Formula	Symmetry	System	Method	Remark	Result
IrTi6Ge2	P-62m	neutral oxygen at an interstitial site, 27-atom supercell	PBEsol	-	density of electronic states g(E) within roughly 0.4 eV on either side of the Fermi level 0.906 states/eV per atom
CrB-type NbB	Cmcm	(100) face, 8.2-Å-thick slab	r²SCAN+D3(BJ)-ATM	-	density of electronic states g(E) within roughly 0.2 eV on either side of the Fermi level 0.526 states/eV per atom
LaSrO4	Cm	(010) face, 8.1-Å-thick slab	HSE06	-	E_vac − E_VBM 5.0 eV
Au4Pt4Zr	I4/mmm	-	r²SCAN-L	-	density of electronic states g(E) within roughly 0.4 eV on either side of the Fermi level 0.322 states/eV per atom
Ba2Pt3ZnSi4	P-4m2	neutral Si interstitial, 30-atom cell	PBEsol	-	density of electronic states g(E) within roughly 0.4 eV on either side of the Fermi level 0.417 states/eV per atom
Zr2O	P-31m	neutral O vacancy (site 1 of 2), 27-atom cell, Zr-rich	BEEF-vdW	doubtful: it includes the strain energy of another functional's geometry	energy of formation 0.1 eV
γ-Nb5Si3	-	iron substituting for silicon, 1 in every 12 substituted	LDA	-	density of electronic states g(E) within roughly 0.4 eV on either side of the Fermi level 0.738 states/eV per atom
In3CuAgAu	C2/m	(110) face, 4.7-Å-thick slab	PBEsol	-	work function φ 4.3 eV
Sr2GeAsSb	P-1	-	PET-OMat-S (machine-learned potential)	-	ΔHf -0.7 eV per atom
IrCoCeB2C	F222	-	PBEsol	-	density of electronic states g(E) within roughly 0.4 eV on either side of the Fermi level 1.035 states/eV per atom; excess enthalpy over a mechanical mixture of I4/mmm CeIr2B2C and I4/mmm CeCo2B2C -22.51 meV atom⁻¹
SnSi8C	Cm	-	GFN1-xTB (tight binding)	-	θD from the mean sound velocity 456.1 K
PuAs	Fm-3m	-	r2SCAN	-	V/N 26 Å³ per atom